## Ba$_3$Ag$_3$InTe$_6$ in Cmc2$_1$, #36
r²SCAN+rVV10 results
mean Bader basin volume (Ag): 20.8 Å³
mean Bader basin volume (Ba): 28.5 Å³
mean Bader basin volume (In): 23.7 Å³
mean Bader basin volume (Te): 42.8 Å³

## Sc$_4$Pd$_2$CuZn in R$\bar{3}$m, #166
r²SCAN results
interband ε2 (3 eV): 7.4
interband ε2 (5 eV): 8.9

## LaFeSn$_3$ in I4mm, #107
r²SCAN results
volume: 25 Å³ per atom

## δ-Er$_2$S$_3$ in P2$_1$/m, #11
r²SCAN results
remark: 4f levels left out
gap slope with pressure: -39.8 meV/GPa
calculated gap slope with log volume: 2.99 eV
calculated least direct gap slope with log volume: 2.99 eV
hydrostatic bulk modulus: 75.1 GPa

## La$_2$Ir$_3$AuSn$_4$ in P$\bar{4}$m2, #115
r²SCAN results
interband ε2 (0.5 eV): 71
interband ε2 (0.75 eV): 53
interband ε2 (1 eV): 33
interband ε2 (1.25 eV): 25
interband ε2 (1.5 eV): 14
interband ε2 (2 eV): 13

## Ta$_3$Nb$_4$Co$_6$ in R$\bar{3}$m, #166
r²SCAN results
largest spin moment within a sphere: 1.09 μB
best other order less best altermagnet: -17 meV per magnetic atom

## RbTaOBr2Cl2 in C2
r²SCAN with spin–orbit coupling results
valence spin splitting: 18 meV
valence spin splitting coefficient α: 0.22 eV Å
conduction spin splitting: 18 meV
conduction spin splitting coefficient α: 0.10 eV Å

## ScZr$_2$AlC in P4/mmm, #123
r²SCAN results
mean interband ε2 from 800 to 2500 nm: 6.9